Computed values

formula; system; theory; remark; result
amorphous InGaZnO4 of low density (5.53 g/cm³); Ga atom (bonded to 4 O at 1.84 to 1.87 Å) (the lower in coupling of 2 such), defect-free, quenched sample 4; HSE06 on r²SCAN geometries; "such values missed their lab check; a learned potential made the glass"; ⁷¹Ga QCC (C_Q) -12.1 MHz
non-crystalline In–Ga–Zn oxide with [In]:[Ga]:[Zn] = 2:2:1; "Ga atom (bonded to 5 O; to 4 O without the defect; 2.31 Å from the defect) at interstitial H (charge +1; as a hydroxyl; nearest metals Ga at 2.3 Å, Zn at 2.5 Å, Zn at 2.9 Å, In at 3.0 Å and In at 3.1 Å)"; DFT (r2SCAN); "such values missed their lab check; a learned potential made the glass"; "⁷¹Ga QCC (C_Q) -7.7 MHz; asymmetry ηQ of the quadrupole coupling tensor 0.15"
non-crystalline In–Ga–Zn oxide with [In]:[Ga]:[Zn] = 1:3:6; "Ga atom (bonded to 4 O; 3.71 Å from the defect) at an O vacancy holding one H (charge +1; as H on metal; the missing O was bonded to 1 Ga and 3 Zn; nearest metals Ga at 1.7 Å, Zn at 2.1 Å, Zn at 2.4 Å, Zn at 2.8 Å and Zn at 3.3 Å)"; HSE06 on r²SCAN geometries; "such values missed their lab check; a learned potential made the glass"; ⁷¹Ga QCC (C_Q) 10.6 MHz
a-In-Ga-O (cation ratio In:Ga = 1:1); "Ga atom (bonded to 4 O; 3.34 Å from the defect) at interstitial H (charge +1; as a hydroxyl; nearest metals Ga at 2.4 Å, In at 2.7 Å, In at 2.8 Å, Ga at 3.1 Å and Ga at 3.3 Å)"; HSE06 on r²SCAN geometries; "such values missed their lab check; a learned potential made the glass; the sign means little, as η is near 1"; ⁷¹Ga QCC (C_Q) -4.1 MHz
amorphous Ga2O3; "Ga atom (bonded to 4 O; 2.73 Å from the defect) at an O vacancy (charge +2; the missing O was bonded to 2 Ga; nearest metals Ga at 2.4 Å, Ga at 2.7 Å, Ga at 3.0 Å, Ga at 3.3 Å and Ga at 3.5 Å)"; DFT (r2SCAN); "such values missed their lab check; a learned potential made the glass"; "⁷¹Ga QCC (C_Q) -28.0 MHz; asymmetry ηQ of the quadrupole coupling tensor 0.88"
amorphous In-Ga-Zn oxide (In:Ga:Zn = 3:1:2); "Ga atom (bonded to 4 O; 2.95 Å from the defect) at interstitial H (charge -1; as a hydroxyl; nearest metals Zn at 2.5 Å, Ga at 2.9 Å, In at 2.9 Å, Ga at 2.9 Å and In at 3.0 Å)"; HSE06 on r²SCAN geometries; "such values missed their lab check; a learned potential made the glass; it may ionize in a larger cell; metals trap two of the electrons, and in HSE06 such forms are almost never as stable as charge +1"; ⁷¹Ga QCC (C_Q) 12.6 MHz
non-crystalline In–Ga–Zn oxide with [In]:[Ga]:[Zn] = 1:1:2; "Ga atom (bonded to 4 O; 3.95 Å from the defect) at an O vacancy (charge +2; the missing O was bonded to 2 Ga and 1 Zn; nearest metals Zn at 1.9 Å, Ga at 2.2 Å, Zn at 2.5 Å, Zn at 2.6 Å and Ga at 2.9 Å)"; LAK on r²SCAN geometries; "such values missed their lab check; a learned potential made the glass; includes a lasting rearrangement of the glass"; ⁷¹Ga QCC (C_Q) -9.7 MHz
non-crystalline In–Ga–Zn oxide with [In]:[Ga]:[Zn] = 2:1:2; "Ga atom (bonded to 4 O; 3.74 Å from the defect) at interstitial H (charge -1; as a hydroxyl; nearest metals Zn at 2.3 Å, Ga at 2.5 Å, Ga at 2.5 Å, Zn at 2.6 Å and Zn at 2.8 Å)"; HSE06 on r²SCAN geometries; "such values missed their lab check; a learned potential made the glass; metals trap two of the electrons, and in HSE06 such forms are almost never as stable as charge +1"; ⁷¹Ga QCC (C_Q) 19.8 MHz
non-crystalline In–Ga–Zn oxide with [In]:[Ga]:[Zn] = 2:1:1; "Ga atom (bonded to 4 O; 2.43 Å from the defect) at interstitial H (charge -1; as a hydroxyl; nearest metals Ga at 2.4 Å, In at 2.5 Å, In at 2.6 Å, Zn at 2.7 Å and In at 3.0 Å)"; DFT (r2SCAN); "such values missed their lab check; a learned potential made the glass; it may ionize in a larger cell; metals trap two of the electrons, and in HSE06 such forms are almost never as stable as charge +1"; "⁷¹Ga QCC (C_Q) 13.4 MHz; asymmetry ηQ of the quadrupole coupling tensor 0.85"
amorphous In-Ga oxide (In:Ga = 1:5); Ga atom (bonded to 4 O at 1.81 to 1.88 Å) (the higher in coupling of 2 such), defect-free, quenched sample 2; DFT (r2SCAN); "such values missed their lab check; a learned potential made the glass"; "⁷¹Ga QCC (C_Q) -13.0 MHz; asymmetry ηQ of the quadrupole coupling tensor 0.76"
amorphous Ga-Zn oxide (Ga:Zn = 1:2); "Ga atom (bonded to 4 O; 3.54 Å from the defect) at an O vacancy (charge 0; the missing O was bonded to 2 Ga and 2 Zn; nearest metals Ga at 1.6 Å, Ga at 1.7 Å, Zn at 2.6 Å, Zn at 2.8 Å and Zn at 3.3 Å)"; DFT (r2SCAN); "such values missed their lab check; a learned potential made the glass; includes a lasting rearrangement of the glass"; "⁷¹Ga QCC (C_Q) -23.5 MHz; asymmetry ηQ of the quadrupole coupling tensor 0.65"
amorphous Ga-Zn oxide (Ga:Zn = 5:1); Ga atom (bonded to 5 O at 1.89 to 1.97 Å) (the lower in coupling of 2 such), defect-free, quenched sample 1; LAK on r²SCAN geometries; "such values missed their lab check; a learned potential made the glass"; ⁷¹Ga QCC (C_Q) 11.4 MHz
a-In-Ga-O (cation ratio In:Ga = 1:2); "Ga atom (bonded to 6 O; 3.72 Å from the defect) at an O vacancy (charge 0; the missing O was bonded to 2 In and 1 Ga; nearest metals Ga at 1.6 Å, In at 1.9 Å, In at 2.4 Å, Ga at 3.0 Å and Ga at 3.4 Å)"; LAK on r²SCAN geometries; "such values missed their lab check; a learned potential made the glass"; ⁷¹Ga QCC (C_Q) -22.8 MHz
non-crystalline In–Ga–Zn oxide with [In]:[Ga]:[Zn] = 1:3:2; "Ga atom (bonded to 4 O; 3.12 Å from the defect) at an O vacancy holding one H (charge +1; as H on metal; the missing O was bonded to 1 In and 2 Ga; nearest metals Ga at 1.8 Å, In at 2.1 Å, Ga at 2.8 Å, Ga at 3.2 Å and Ga at 3.2 Å)"; LAK on r²SCAN geometries; "such values missed their lab check; a learned potential made the glass"; ⁷¹Ga QCC (C_Q) 17.3 MHz
non-crystalline In–Ga–Zn oxide with [In]:[Ga]:[Zn] = 1:1:4; Ga atom (bonded to 4 O at 1.83 to 1.87 Å), quenched sample no. 3, free of defects; r²SCAN with semicore states; "such values missed their lab check; a learned potential made the glass"; ⁷¹Ga QCC (C_Q) -10.3 MHz
amorphous In-Ga oxide (In:Ga = 3:1); "Ga atom (bonded to 4 O; 2.73 Å from the defect) at an O vacancy (charge 0; the missing O was bonded to 1 In and 2 Ga; nearest metals Ga at 1.5 Å, In at 1.9 Å, Ga at 2.4 Å, Ga at 2.7 Å and Ga at 3.5 Å)"; LAK on r²SCAN geometries; "such values missed their lab check; a learned potential made the glass"; ⁷¹Ga QCC (C_Q) -12.6 MHz